Calculations on a Si dangling bond (backed by three Si, a centre of the Pb family) near the interface of HfO2/SiO2 on a Si(110) substrate (distance from interface 1 0.9 Å, within Si, upper (110) face adjoining SiO2) with HISS (remark: one site in one model; the same calculation in HSE06 failed its lab check) yield an E(+1/0) − E_V, with E_V of Si of 0.42 eV. Calculations on N on Si's site near the interface of SiO2 on Si(001) (Si side of interface 1, d = 2.8 Å) with TASK (remark: one site in one model; one charge is only metastable; includes a wider rearrangement of the stack; the same calculation in HSE06 missed its lab check) yield an E(+1/0) − E_V, with E_V of Si of -0.16 eV. With r²SCAN, we obtain for V_O + H near the HfO2/Si(001) interface (0.3 Å into the amorphous HfO2 from interface 1, the upper (001) face of Si against HfO2) (remark: one site in one model; one charge is only metastable; the passivant doesn't stay bonded at the defect; the defect moves or rebonds away from this site; includes a wider rearrangement of the stack; the same calculation in HSE06 missed its lab check) an E(+3/+2) − E_V, with E_V of Si of 1.00 eV. With HSE06, we obtain for interstitial H near the interface of Hf0.5Zr0.5O2/SiO2 on Si(001) (0.3 Å into the amorphous SiO2 from interface 4, the lower (001) face of Si against SiO2, bonded to 1 O at charge +1, bonded to 1 Si at charge -1) (remark: one site in one model; its depth differs with its charge; this method missed its lab check) an E(+1/-1) − E_V, with E_V of Si of 0.51 eV, an E_CBM(Si) − ε(+1/-1) of 0.62 eV, a defect level (+1/-1) above E_V of a-Hf0.5Zr0.5O2 of 3.80 eV, a (+1/-1) charge transition level below the CBM of amorphous Hf0.5Zr0.5O2 of 1.51 eV, a defect level (+1/-1) above E_V of a-SiO2 of 4.29 eV and a (+1/-1) charge transition level below the CBM of amorphous SiO2 of 3.19 eV. Calculations on interstitial H near the interface of Si3N4 on Si(001) (4.3 Å into the amorphous Si3N4 from interface 2, bonded to 1 N at charge +1, bonded to 1 Si at charge -1) with HSE06 (remark: one site in one model; one charge is only metastable; this method missed its lab check) yield an E(+1/0) − E_V, with E_V of Si of 2.77 eV, an E_CBM(Si) − ε(+1/0) of -1.65 eV, a defect level (+1/0) above E_V of a-Si3N4 of 4.30 eV, a (+1/0) charge transition level below the CBM of amorphous Si3N4 of 0.14 eV, an E(0/-1) − E_V, with E_V of Si of -0.69 eV and an E_CBM(Si) − ε(0/-1) of 1.81 eV. With HISS, we obtain for an N vacancy near the interface of Si4O5N2 on Si(001) (0.6 Å into the Si from interface 1, at a site bonded to 3 Si) (remark: one site in one model; the carrier is trapped on other atoms nearby; the same calculation in HSE06 missed its lab check) an E(+1/0) − E_V, with E_V of Si of 0.19 eV and an E(0/-1) − E_V, with E_V of Si of 0.68 eV. Calculations on an Si2=N• dangling bond near the Si2N2O/Si(001) interface (in the amorphous Si2N2O, 3.2 Å away from interface 2) with TASK (remark: one site in one model; one charge is only metastable; the same calculation in HSE06 missed its lab check) yield an E(+1/0) − E_V, with E_V of Si of -1.84 eV and an E(0/-1) − E_V, with E_V of Si of -0.58 eV. With TASK, we obtain for interstitial H near the interface of Al2O3 on Si(001) (7.9 Å into the Si from interface 2, the lower (001) face of Si against Al2O3, bonded to 2 Si at charge +1, bonded to 1 Si at charge -1) (remark: one site in one model; the same calculation in HSE06 missed its lab check) an E(+1/-1) − E_V, with E_V of Si of 0.60 eV.